First-principles data

Compound, Symmetry, Case, Theory, Remark, Result
Y4CuIn, "P21/m, monoclinic", "(0 1 0) surface, d_slab = 10.4 Å", DFT-PBEsol, -, vacuum work function 2.72 eV
Zr3Se2Te4, P-3m1, "Bi substituting for Se, 1 in 8", vdW-DF2, doubtful: it includes the strain energy of another functional's geometry, ΔE_sub 2.57 eV
Sb4Te3, "R-3m, rhombohedral", "niobium replacing antimony (6-fold site), 1 out of 28", DFT-PBEsol, -, ΔE_sub 0.31 eV
Ti2Pt3Se10, "C2/m, monoclinic", -, r²SCAN+D3(BJ), -, lattice constant a 21.79 Å; b-axis length 3.658 Å; c 8.530 Å; density 7.460 g/cc; avg. NN distance rNN 2.513 Å; lattice parameter β (conventional cell) 105.6 deg
TaTi5C4Si2, "P-3m1, trigonal", "neutral silicon-site vacancy, 48 atoms/cell", mBEEF, -, "near-Fermi-level density of states (DOS, window half-width ≈ 0.4 eV) 0.361 states/eV per atom"
Cs2TaBrI5, I4mm, "Te substituting for Br, 1 in 4", DFT-r2SCAN, -, lattice constant a 8.230 Å; c 11.50 Å; average distance from the dopant site to its nearest neighbor 2.546 Å; ΔV/V (per-atom volumes) 0.723 %
Ba4Ag2O, "P21/m, monoclinic", "neutral barium-site vacancy (14-fold site), 28 atoms/cell", HISS, -, "near-Fermi-level density of states (DOS, window half-width ≈ 0.4 eV) 0.574 states/eV per atom"
BeZn2Se2Te, "P3m1, trigonal", "neutral tellurium-site vacancy, 24-atom cell, chemical potentials of the pure elements", PET-OMat-S (machine-learned potential), -, ΔEf 3.53 eV
CsHgInCl6, "P312, trigonal", "(11-20) surface, d_slab = 6.8 Å", DFT-HSE06, -, computed direct band gap 4.730 eV
CsNa2H3, Immm, "neutral Cs vacancy, 30-atom cell, from the pure elements", DFT-PBEsol, -, ΔEf 2.84 eV
silver indium ditelluride, "Pmn21, orthorhombic", -, DFT-r2SCAN, -, "near-Fermi-level density of states (DOS, window half-width ≈ 0.4 eV) 0.069 states/eV per atom"
In2Si2P3Br3, -, "Cd substituting for In in a sheet, 25% Cd", DFT-HSE06, "doubtful: the k-mesh, or the interpolation on it, may be too coarse", computed largest Eg near the Fermi energy 1.951 eV